First-principles data

DFT (r2SCAN) predicts that Crᵢ migration in o-hafnium dioxide (Pca2₁) (path: the lowest for long-range travel along one line, charge 0) (remark: a change of spin could lower the barrier; the supercell may bias an open shell's anisotropy; not checked against measurements) has a lowest principal value of the elastic dipole difference, saddle point minus orientation-averaged ground state (positive = expansive) of -3.3 eV, an intermediate principal value of the saddle-point elastic dipole tensor relative to the orientation-averaged ground state (positive = expansive) of 6.8 eV and a max. principal value of the migration dipole tensor, transition state minus orientational average of the ground state (> 0 for expansion) of 20.2 eV.